Simulation summary

compound, space group, method, remark, formation energy referenced to the I222 phases of RaAg2SiS4 and RaNa2SiS4 [meV per atom]
Ra2NaAg3Si2S8, "P2, no. 3", HSE12s, doubtful: it includes the strain energy of another functional's geometry, -1.866